Simulation summary

Au3CoIn2 (space group P3m1, no. 156) by HSE06 (remark: doubtful: it includes the strain energy of another functional's geometry) → energy of formation 0.04 eV per atom
Ca2IrZnC (space group P4/mmm), at 5 GPa by HSE06 → calculated band gap 0.00 eV
fcc argon (space group Fm-3m, no. 225), under 4 GPa by r2SCAN+D3(BJ) → volume 26.0 Å³ per atom
PtAu (space group R-3m, no. 166) by r²SCAN → density 19.92 g/cm³, mean distance to the nearest neighbour 2.831 Å, lattice constant a 2.831 Å, lattice constant c 14.12 Å, mean distance from the Pt site to its 12 nearest neighbours 2.849 Å